LAK on r2SCAN geometries run on a-InGaZnO4 at a low density of 5.24 g/cm³, Zn atom (bonded to 4 O; 3.00 Å from the defect) at an O vacancy holding two H (charge +2; as one H on metal and a hydroxyl; the missing O was bonded to 2 In and 2 Zn; nearest metals Zn at 1.9 Å, Zn at 2.0 Å, In at 2.3 Å, In at 2.7 Å and Ga at 3.5 Å) (remark: such values missed their lab check; a learned potential made the glass) finished: ⁶⁷Zn quadrupole coupling constant (C_Q) = 33.7 MHz
ωB97M-V//r2SCAN+rVV10 with a CCSD(T) cluster correction run on α-cristobalite SiO2(101) with 4.9 single silanols per nm², etch step (*CH2)(*O)2SiF + HCl(g) → (*O)2SiClF + *CH3 (HCl breaking the Si-C back bond; CH2 in place of one of the site's O neighbours), 1.63 nm² cell (remark: not checked against measurements) finished: adsorption energy of the unreacted molecule (negative = exothermic) = -0.43 eV, ΔE from the separated reactants to the product = 0.24 eV